At the rev-vdW-DF2//r²SCAN+rVV10 level, Al(NMe2)3 adsorbed on α-quartz SiO2(0001) with 9.7 geminal silanols per nm² (coverage 0.70 per nm², reacted: AlC6H20N3 (with H2 from the surface, on O)) (remark: the same calculation in r2SCAN+rVV10 missed its lab check; counts from the monomer, though the vapour can be largely dimers; other products may be lower) shows an adsorption energy of the reacted state relative to the gas-phase molecule (negative if exothermic) of -2.30 eV. According to r²SCAN+rVV10, EtCOOH adsorbed on Si(100)-(2×1), with one OH and one H on each dimer, and every OH on the same side of the row (coverage 0.85 per nm², reacted: 1 of its O on 1 Si, 1 of its C on 1 Si, inserted into a surface bond, and in the surface 1 Si-Si bond opened) (remark: not checked against measurements; other products may be lower) has an adsorption energy of the reacted state relative to the gas-phase molecule (negative if exothermic) of -0.95 eV. According to rev-vdW-DF2//r²SCAN+rVV10, fluorinated m-HfO2(-111) (18.3 F/nm²) with adsorbed CF (coverage 0.76 per nm², reacted: CF2 (with F from the surface, on Hf)) (remark: not checked against measurements; the surface is metastable, as it has a lower form; other products may be lower) has an adsorption energy of the reacted state relative to the gas-phase molecule (negative if exothermic) of -1.26 eV.